LuLaO₃ [P6₃/mmc] by PBEsol → volume 15.8 Å³/atom
Hg₃Se₂Te [Imm2] by PBEsol (remark: without LO-TO splitting) → highest zone-center phonon frequency 172 cm-1
zircon-type BTaO₄ by r2SCAN → lattice constant a 6.223 Å, lattice constant c 5.482 Å, density 8.002 g/cm³, mean distance to the nearest neighbour 1.564 Å; vs experiment: a = 6.213, c = 5.486 Å (zircon type), density 7.86 g/cm³ (behierite)
La2W4Pb3SiC2 [I4mm] by MACE-MPA-0 (machine-learned potential) → formation energy 0.04 eV/atom
Ta₂ZrNbSi₂ [I4mm] by r2SCAN → volume 17.4 Å³/atom
Cd₃ZnS₂Se₂ [Cm] by vdW-DF2 → volume 28.4 Å³/atom
ScRuCoP2 [I-4m2] by PBEsol → lowest optical phonon at the zone centre (negative if imaginary) 144.5 cm⁻¹, resistivity from phonons at 300 K (in the basal plane) 27.11 μΩ cm, resistivity from phonons at 300 K (along c) 12.09 μΩ cm, electron-phonon coupling constant λ 0.336, electrons' mean free path at 300 K 7.525 nm
AuAgCl6 [R-3] by WC (remark: without LO-TO splitting) → highest zone-center phonon frequency 299 cm-1
layered perovskite Nb₂Sr₂O₇ [Cmc2₁] by r2SCAN → lowest optical phonon at the zone centre (negative if imaginary) 49.10 cm⁻¹
RuO4 [I-42m] by LDA (remark: without LO-TO splitting) → highest zone-center phonon frequency 966 cm-1
Hf2WSn3 [R-3m] by HSE06 (remark: without LO-TO splitting) → highest zone-center phonon frequency 300 cm-1
InSc₂BN₄ [Pm] by SevenNet-l3i5 (machine-learned potential) (remark: without LO-TO splitting) → highest zone-center phonon frequency 1048 cm-1
GaIrCa₂N [P4/mmm] by r2SCAN → formation energy -0.64 eV/atom
ZnNaRbF₆ [P312] by r2SCAN (remark: doubtful: two programs disagree under PBEsol) → density of states within about 0.2 eV of the Fermi level 1.222 states/eV per atom
BiTi₂Sc₂Sb [I4mm] by HSE06 → formation energy -0.64 eV/atom
InHOSe [P2₁/m], using the LuHOSe cell parameters by CAM-B3LYP → calculated smallest direct gap 3.038 eV